Formula  Space group  Method  Result
CuCoPdO4  Imma, No. 74  r2SCAN+U  electron effective mass along a 0.70 m_0; me*[010] 1.1 m_0; me* along c 1.1 m_0
LiAu2Zn2  C2/m  DFT (r2SCAN)  width of the hyperbolic frequency range 0.00 eV; mean ε2 over 800–2500 nm (interband only, no Drude term) 32
Cs2CaCe2Se6  C2/m, No. 12  r2SCAN+rVV10  single-crystal elastic constant C44 11.7 GPa; single-crystal elastic constant C55 14.0 GPa; single-crystal elastic constant C66 17.9 GPa; single-crystal elastic constant C15 -5.7 GPa; single-crystal elastic constant C25 4.9 GPa; single-crystal elastic constant C35 0.5 GPa
BaMgZn2Al  I-4m2, No. 119  DFT (r2SCAN)  relative change in magnetic moment per unit volumetric strain, (dM/M)/(dV/V) -0.37; modulus of hydrostatic compression 43.8 GPa
SrCu2S2  Pnma  DFT (r2SCAN)  mean Sr Bader volume 17.8 Å^3; mean Cu Bader volume 13.1 Å^3; mean S Bader volume 23.0 Å^3
Ni3Sn-type ZrNi3  -  DFT (r2SCAN)  principal EFG component Vzz at the Zr site -3.21 ×10²¹ V/m²; electric field gradient asymmetry η at the zirconium nucleus 0.00; absolute value of eQV_zz/h at the zirconium nucleus 13.7 MHz; maximum zirconium nuclear quadrupole resonance (NQR) frequency 4.10 MHz; principal EFG component Vzz at the Ni site 3.30 ×10²¹ V/m²; electric field gradient asymmetry η at the nickel nucleus 0.90
Hf2GeAs  R-3m, No. 166  DFT (r2SCAN)  imaginary part of the dielectric constant due to interband transitions at 3 eV 16; imaginary part of the dielectric constant due to interband transitions at 5 eV 14
BaCr2Se4  Pmmn, No. 59  r2SCAN+rVV10 shifted to the HSE06 gap  calculated offset of the absorption onset above the band gap 0.22 eV; photon energy hν at the 10 per micron onset of direct absorption 2.20 eV; optical absorption coefficient for vertical transitions at a wavelength of 589 nm 6.6 per μm; theoretical maximum power conversion efficiency of a 0.5 μm thick solar cell from direct absorption 21.9 %